{"formula": "KGaCl4", "sg": "Pnna", "case": "at 300 K", "xc": "r²SCAN+rVV10", "intragrain lattice thermal conductivity along a for a grain size of 100 nm [W m⁻¹ K⁻¹]": 0.55, "b-axis κ_ph within one 100 nm crystallite [W m⁻¹ K⁻¹]": 0.50, "intragrain lattice thermal conductivity along c for a grain size of 100 nm [W m⁻¹ K⁻¹]": 0.37}
{"formula": "V4Ba3O13", "sg": "C2/c, #15", "case": "p-type carriers", "xc": "r²SCAN + spin-orbit coupling", "remark": "The holes are so heavy that they may hop rather than move in bands, which the calculation assumes", "peak relaxation-time-normalized power factor at 300 K [×10¹⁰ W/(m K² s)]": 9.4, "peak relaxation-time-normalized power factor at 600 K [×10¹⁰ W/(m K² s)]": 8.0, "peak relaxation-time-normalized power factor at 900 K [×10¹⁰ W/(m K² s)]": 7.1}
{"formula": "Sn3In2S7", "sg": "P2_1/m, #11", "xc": "HSE06 + spin-orbit coupling", "600 K intrinsic carrier concentration [per cm³]": 5.6e+15, "900 K intrinsic carrier concentration [per cm³]": 3.1e+17}
{"formula": "Mn5CrO12", "sg": "C2/m", "case": "at 300 K", "xc": "r²SCAN+U+rVV10", "phonon thermal conductivity along the a axis [W m⁻¹ K⁻¹]": 84, "phonon thermal conductivity along b [W m⁻¹ K⁻¹]": 76, "phonon thermal conductivity parallel to c [W m⁻¹ K⁻¹]": 6.1}
{"formula": "AlGa7P8", "sg": "F-43m, #216", "xc": "DFT-r2SCAN", "largest component of the Pockels tensor [pm/V]": 1.54, "maximum electro-optic figure of merit n³r [pm/V]": 42.4, "maximum electro-optic figure of merit n³r/ε (ε along the field) [pm/V]": 3.80, "index of refraction": 3.018}
{"formula": "Fe(BF4)2", "sg": "C2/m", "xc": "r²SCAN+U+rVV10", "shortest B–F distance [Å]": 1.35, "shortest Fe–F distance [Å]": 2.02}
{"formula": "VCu3SeS3", "sg": "R3m, #160", "xc": "DFT-r2SCAN", "position of the strongest Raman peak [1/cm]": 338, "area percentage of the strongest Raman peak": 29, "Raman efficiency (strongest line) [×10⁻⁹ per cm per sr]": 2000, "differential Raman cross section per unit volume summed over all lines [×10⁻⁹ per cm per sr]": 6900, "average electronic permittivity ε_el": 7.07}
{"formula": "PbO", "sg": "Pnma, #62", "xc": "r²SCAN and r²SCAN+rVV10", "highest longitudinal-optic (LO) polar mode frequency [1/cm]": 534}
{"formula": "CuAuIn2S4", "sg": "Fmm2", "case": "at 300 K", "xc": "DFT-r2SCAN", "frequency at 50% cumulative lattice thermal conductivity for 100 nm grains [1/cm]": 41, "frequency at 90% cumulative lattice thermal conductivity for 100 nm grains [1/cm]": 83}
{"formula": "Cs3CdH5", "sg": "I4/mcm", "case": "holes", "xc": "r²SCAN + spin-orbit coupling", "S (600 K, doping 1e+18 cm⁻³) [uV/K]": 571, "S (600 K, doping 1e+19 cm⁻³) [uV/K]": 374, "S (600 K, doping 1e+20 cm⁻³) [uV/K]": 189, "S (600 K, doping 1e+21 cm⁻³) [uV/K]": 60}
{"formula": "wurtzite-stannite ZnAg2GeS4", "xc": "r²SCAN + spin-orbit coupling", "remark": "The undoped crystal's own electrons and holes change the coefficient by 10 μV/K or more up to 10¹⁸ per cm³ at 900 K, and the second set's often at heavier doping and lower temperature too. Those values hang on the gap, and on giving electrons and holes the same relaxation time. r2SCAN usually makes a gap too narrow. HSE06 gives these bands a gap of 1.89 eV", "undoped conductivity σ divided by scattering time τ at 900 K [×10¹⁸ per Ω m s]": 0.0042}
{"formula": "BiCuSF2", "sg": "Cmcm", "case": "electrons", "xc": "r²SCAN + spin-orbit coupling", "S (900 K, doping 1e+18 cm⁻³) [uV/K]": -600, "S (900 K, doping 1e+19 cm⁻³) [uV/K]": -403, "S (900 K, doping 1e+20 cm⁻³) [uV/K]": -220, "S (900 K, doping 1e+21 cm⁻³) [uV/K]": -103}